- orthorhombic K<sub>2</sub>CuSb in Cmcm, (001) in-plane biaxial strain of +2%: TASK computed bandgap 1.86 eV
- orthorhombic MnFe<sub>2</sub>Ni<sub>9</sub> in Cmmm, (001) in-plane biaxial strain of -0.8%: DFT-LDA electronic DOS in a window of about ±0.4 eV centered on the Fermi energy 0.970 states/eV per atom, spin polarization near the Fermi level -22.49 %, maximum local spin moment 2.976 μ_B
- rhombohedral ordered In<sub>0.5</sub>Al<sub>0.5</sub>P<sub>0.5</sub>As<sub>0.5</sub> in R3m: DFT (r2SCAN) hole effective mass (harmonic mean over directions) 0.209 m_e
- rhombohedral AlBP<sub>2</sub> in R3m: optB88-vdW K<sub>0</sub> 101 GPa